Simulation summary

vdW-DF-C09 gives monoclinic In3PAsSb in Pm (-1.2% uniaxial strain along [100]) a calculated electronic band gap of 0.00 eV.